PBEsol+DMFT predicts that a neutral Te vacancy defect (3-fold site) in titanium tin telluride Ti4SnTe8 (I-4m2, No. 119) (supercell size: 26 atoms) has a maximum PM-phase persistent d-shell moment of 0.633 μB and a largest equal-time local magnetic moment of any d shell of 1.683 μB.

optB88-vdW gives the lanthanum palladium nickel antimonide La2Pd4NiSb3 (P-4m2, No. 115) a density of states within about 0.4 eV of the Fermi energy of 0.824 states/eV per atom.